DFT results

According to r2SCAN+rVV10, a surface O atom (bonded to 2 Hf; 3.5 Å below the adsorbate-free surface's top heavy atom) beside reacted InMe3 (split into C2H6In (on F) and CH3 (on Hf)) on fluorinated m-HfO2(-111) at a coverage of 18.3 F atoms nm⁻² (θ = 0.76 nm⁻²) (remark: the surface is metastable, as it has a lower form; other products may be lower) has an O-Hf bond length (min) of 1.90 Å and a longest O–Hf bond length of 1.97 Å.